SrIrInGa [No. 160] by r2SCAN => closest Ir–Ga contact distance 2.56 Å, closest Ir–In contact distance 2.77 Å, closest Sr–Ga contact distance 3.28 Å
Ca3Zn2In [No. 123] by r2SCAN => D(EF) 0.52 per eV per atom
Pt3Ag7 [No. 38] by r2SCAN => mean atomic volume 16.6 Å^3/atom
NiIn2GeO6 [R3] by r2SCAN+U => formation energy -1.76 eV/atom